Rh (Fm-3m), Mn-Mn pair (Mn on Rh's site), 108-site supercell, 4.65 Å apart, on lattice sites 4.66 Å apart, sharing 2 host neighbours, antiparallel moments by PBEsol on rescaled r²SCAN geometries (remark: the same calculation in r2SCAN missed its lab check on indium's pairs in Cu and Ag) => E_bind (> 0 attractive, < 0 repulsive) -0.006 eV
Cu (Fm-3m), Si-Ti pair (Si on Cu's site and Ti on Cu's site), 108-site supercell, 3.57 Å apart, on lattice sites 3.57 Å apart, sharing 4 host neighbours by DFT-r2SCAN (remark: this method missed its lab check on indium's pairs in Cu and Ag) => E_bind (> 0 attractive, < 0 repulsive) -0.016 eV
Ru (P63/mmc), Cu-Cu pair (Cu on Ru's site), 96-site supercell by DFT-r2SCAN (remark: this method missed its lab check on indium's pairs in Cu and Ag) => binding energy E_b in the most energetically favorable arrangement identified (positive values indicate attraction) 0.226 eV